First-principles data

Li<sub>2</sub>CuI<sub>4</sub> (#111); r2SCAN+rVV10; basal-plane hole effective mass 2.2 m_e; m<sub>h</sub>* along c 5.3 m_e
W<sub>3</sub>Te<sub>2</sub>Se<sub>4</sub> (#156); r2SCAN+rVV10; basal-plane hole effective mass 0.59 m_e